We ran r2SCAN meta-GGA on Au$_6$Sn$_2$Si (P2$_1$/c, no. 14) and found that its calculated band gap with SOC is 0.00 eV.
We ran r2SCAN meta-GGA on NiPdPtAl (Pmmm, no. 47) and found that its calculated band gap with SOC is 0.00 eV.
We ran r2SCAN meta-GGA on sillenite-type Bi$_{12}$O$_{16}$(PO$_4$) and found that its calculated band gap with SOC is 0.00 eV.
When CsIr$_2$As$_2$ (I4/mmm, no. 139) is calculated with r2SCAN meta-GGA, the calculated band gap with SOC is 0.00 eV.
We ran r2SCAN meta-GGA on Y$_2$TaPd$_9$ (P4/mmm, no. 123) and found that its calculated band gap with SOC is 0.00 eV.
When ordered Ta$_{0.5}$Nb$_{0.5}$Pd (Pmmm, no. 47) is calculated with r2SCAN meta-GGA, the calculated band gap with SOC is 0.00 eV.
When K$_4$Ac$_3$PaSe$_8$ (R$\bar{3}$m, no. 166) is calculated with r²SCAN+rVV10, the calculated band gap with SOC is 0.00 eV.
We ran r2SCAN meta-GGA on Sc$_2$RhIrAl$_4$ (Amm2, no. 38) and found that its calculated band gap with SOC is 0.00 eV.